DFT results

Within rVV10, rhombohedral GaGe<sub>3</sub>H<sub>12</sub>N in #160 (remark: without LO-TO splitting) is found to have a highest phonon wavenumber at q = 0 (without LO–TO splitting) of 2120 1/cm.

rhombohedral KLaS<sub>2</sub> in #166 (-3% uniaxial strain along [1-100]) was studied in PET-OMat-S (machine-learned potential) (remark: without LO-TO splitting), where its highest phonon wavenumber at q = 0 (without LO–TO splitting) equals 239 1/cm.

cubic AlCu<sub>2</sub>Pd in #216 was studied in r2SCAN (remark: without LO-TO splitting), where its highest phonon wavenumber at q = 0 (without LO–TO splitting) equals 283 1/cm.

Within PET-OMat-S (machine-learned potential), L10 AuCu in P4/mmm (-2.4% uniaxial strain along [001], other dimensions held) (remark: without LO-TO splitting) is found to have a highest phonon wavenumber at q = 0 (without LO–TO splitting) of 200 1/cm.

ZrO2 in Pca21 (+1% biaxial strain in the (010) plane, other dimensions held) was studied in r2SCAN (remark: without LO-TO splitting), where its highest phonon wavenumber at q = 0 (without LO–TO splitting) equals 715 1/cm. In the lab, unstrained ZrO2 (monoclinic, P21/c) shows a highest zone-centre phonon of 757 cm⁻¹ (highest Raman-active mode, Raman spectroscopy).

trigonal Se (+4.5% biaxial strain in the (0001) plane) was studied in rev-vdW-DF2 (remark: without LO-TO splitting), where its highest phonon wavenumber at q = 0 (without LO–TO splitting) equals 205 1/cm. As measured, unstrained Se (trigonal, P3121) has a highest zone-centre phonon of 237 cm⁻¹ (A1 mode, Raman scattering).

Sr2ZnO3 in Immm was studied in r2SCAN+D3(BJ) (remark: without LO-TO splitting), where its highest phonon wavenumber at q = 0 (without LO–TO splitting) equals 463 1/cm.

rhombohedral O<sub>6</sub>Sb<sub>2</sub>SnSr in #146 was studied in PBEsol (remark: without LO-TO splitting), where its highest phonon wavenumber at q = 0 (without LO–TO splitting) equals 652 1/cm.

Within SevenNet-l3i5 (machine-learned potential), orthorhombic OSY in #64 (remark: without LO-TO splitting) is found to have a highest phonon wavenumber at q = 0 (without LO–TO splitting) of 522 1/cm.

rhombohedral CsO<sub>3</sub>RbSn<sub>2</sub> in #166 (-1.6% biaxial strain in the (10-10) plane) was studied in PET-OMAD-S (machine-learned potential) (remark: without LO-TO splitting), where its highest phonon wavenumber at q = 0 (without LO–TO splitting) equals 670 1/cm.

CsNaPH in P3m1 was studied in PBEsol (remark: without LO-TO splitting), where its highest phonon wavenumber at q = 0 (without LO–TO splitting) equals 2162 1/cm.

Within PET-OMat-S (machine-learned potential), tetragonal AlBGa<sub>2</sub>Sb<sub>4</sub> in #111 (remark: without LO-TO splitting) is found to have a highest phonon wavenumber at q = 0 (without LO–TO splitting) of 454 1/cm.

tetragonal AlCaGe<sub>2</sub>Mg in #119 was studied in PBEsol (remark: without LO-TO splitting), where its highest phonon wavenumber at q = 0 (without LO–TO splitting) equals 302 1/cm.

Hf2TiTe6 in C2/m was studied in r2SCAN+rVV10 (remark: without LO-TO splitting), where its highest phonon wavenumber at q = 0 (without LO–TO splitting) equals 237 1/cm.

beta-BeO (-1% uniaxial strain along [110]) was studied in HSE06 (remark: without LO-TO splitting), where its highest phonon wavenumber at q = 0 (without LO–TO splitting) equals 1002 1/cm. Measurements on unstrained BeO (bromellite, P63mc) find a highest zone-centre phonon of 1097 cm⁻¹ (Raman).

RbTaSI4 in C2 (on the lattice of RbTaSBr4) was studied in rVV10 (remark: without LO-TO splitting), where its highest phonon wavenumber at q = 0 (without LO–TO splitting) equals 465 1/cm.